Calculated properties

GFN1-xTB (tight binding) gives hexagonal-diamond Ge in P63/mmc (-0.5% uniaxial strain along [11-20]) an E$_{strain}$ of 0.205 meV per atom and a stress along the uniaxial loading direction (positive for tension) of -0.471 GPa. GFN1-xTB (tight binding) predicts that an atomically thin sheet of ordered W$_{0.5}$Mo$_{0.5}$Se$_2$ (+2% in-plane biaxial strain) has an E$_{strain}$ of 8.279 meV per atom and an average in-plane stress (tensile positive) of 2.013 N/m. LDA gives 3R-molybdenum(IV) selenide (-1% (0001) biaxial strain) an E$_{strain}$ of 2.969 meV per atom and an average in-plane normal stress (+ tensile, − compressive) of -2.381 GPa. PET-MAD-S 1.6 (machine-learned potential) gives orthorhombic BaO$_6$SnZr$_2$ in Pmm2 (+0.5% (001) biaxial strain) an E$_{strain}$ of 0.543 meV per atom and an average in-plane normal stress (+ tensile, − compressive) of 1.216 GPa. GGA-PBEsol gives rhombohedral ordered Cd$_{0.8}$Hg$_{0.2}$Te in R3m (+1.6% (0001) biaxial strain) an E$_{strain}$ of 3.628 meV per atom and an average in-plane normal stress (+ tensile, − compressive) of 1.126 GPa. r2SCAN+D3(BJ) predicts that rhombohedral ordered GaTe$_{0.5}$Se$_{0.5}$ in R3m (-2.25% (0001) biaxial strain) has an E$_{strain}$ of 9.850 meV per atom and an average in-plane normal stress (+ tensile, − compressive) of -2.627 GPa. PET-MAD-S 1.6 (machine-learned potential) predicts that rhombohedral AlIn$_3$NSb$_3$ in R3m (+2.4% (0001) biaxial strain) has an E$_{strain}$ of 9.994 meV per atom and an average in-plane normal stress (+ tensile, − compressive) of 2.375 GPa. r²SCAN predicts that VW3 in Cmmm (+1.6% biaxial strain in the (010) plane) (remark: doubtful) has an E$_{strain}$ of 10.31 meV per atom. LDA predicts that rhombohedral B$_2$NP in R3m (+2% biaxial strain in (0001), no Poisson relaxation) has an E$_{strain}$ of 11.48 meV per atom and an average in-plane normal stress (+ tensile, − compressive) of 10.24 GPa. GGA-PBEsol predicts that In3GaO6 in R3 (+1% biaxial strain in the (0001) plane) has an E$_{strain}$ of 2.359 meV per atom and an average in-plane normal stress (+ tensile, − compressive) of 3.368 GPa. GGA-PBEsol predicts that monoclinic Cd$_4$Mg$_3$SeTe$_6$ in Cm (-2% (001) biaxial strain) has an E$_{strain}$ of 4.294 meV per atom and an average in-plane normal stress (+ tensile, − compressive) of -1.007 GPa. MACE-MPA-0 (machine-learned potential) predicts that YSc2InN4 in Pmmm (+1% biaxial strain in the (100) plane) has an E$_{strain}$ of 3.030 meV per atom and an average in-plane normal stress (+ tensile, − compressive) of 3.757 GPa. MACE-MPA-0 (machine-learned potential) gives Li2SrTaNbO7 in I4mm (-2% uniaxial strain along [001]) an E$_{strain}$ of 1.305 meV per atom and a stress along the uniaxial loading direction (positive for tension) of -1.686 GPa. PET-OMAD-S (machine-learned potential) predicts that orthorhombic Bi$_3$Ga$_5$P$_2$ in Imm2 (-4.5% biaxial strain in (100), no Poisson relaxation) has an E$_{strain}$ of 43.81 meV per atom and an average in-plane normal stress (+ tensile, − compressive) of -6.491 GPa. PBE+D3(BJ) gives an atomically thin sheet of MgO$_4$Sn$_3$ (-0.75% in-plane biaxial strain) an E$_{strain}$ of 1.277 meV per atom and an average in-plane stress (tensile positive) of -0.638 N/m. PET-OMAD-S (machine-learned potential) gives K2WO4 in C2/m (-0.8% biaxial strain in the (001) plane) an E$_{strain}$ of 0.457 meV per atom and an average in-plane normal stress (+ tensile, − compressive) of -0.512 GPa. r²SCAN gives monoclinic ordered HfSnS$_{3.5}$Se$_{0.5}$ in Cm (uniaxially strained by +1% along [001]) an E$_{strain}$ of 0.440 meV per atom and a stress along the uniaxial loading direction (positive for tension) of 0.667 GPa. GFN1-xTB (tight binding) gives orthorhombic Ir$_7$Pt in Cmmm (+2.4% biaxial strain in (010), no Poisson relaxation) an E$_{strain}$ of 25.81 meV per atom and an average in-plane normal stress (+ tensile, − compressive) of 9.203 GPa. MACE-MPA-0 (machine-learned potential) predicts that monoclinic C$_2$NaO$_6$Y in C2 (uniaxially strained by +1.6% along [100]) has an E$_{strain}$ of 0.707 meV per atom and a stress along the uniaxial loading direction (positive for tension) of 1.129 GPa. GGA-PBE predicts that orthorhombic GaIn$_2$Sb$_3$ in Imm2 (uniaxially strained by +1.6% along [010]) has an E$_{strain}$ of 1.572 meV per atom and a stress along the uniaxial loading direction (positive for tension) of 0.904 GPa. GGA-PBE predicts that orthorhombic HfO$_4$Sn in Cmmm (uniaxial [001] strain of +1%, laterally clamped) has an E$_{strain}$ of 1.452 meV per atom and a stress along the uniaxial loading direction (positive for tension) of 4.043 GPa. SevenNet-0+D3(BJ) (machine-learned potential) gives HfPtS2Se2 in Pm (-3% uniaxial strain along [010]) an E$_{strain}$ of 4.337 meV per atom and a stress along the uniaxial loading direction (positive for tension) of -2.273 GPa. CHGNet 0.3.0 (machine-learned potential) gives IrCoAl2 in P4/mmm (+2.4% uniaxial strain along [100], other dimensions held) an E$_{strain}$ of 5.164 meV per atom and a stress along the uniaxial loading direction (positive for tension) of 4.954 GPa. rev-vdW-DF2 predicts that an atomically thin sheet of ordered W$_{0.5}$Mo$_{0.5}$S$_2$ (-1.5% in-plane biaxial strain) has an E$_{strain}$ of 7.452 meV per atom and an average in-plane stress (tensile positive) of -2.819 N/m.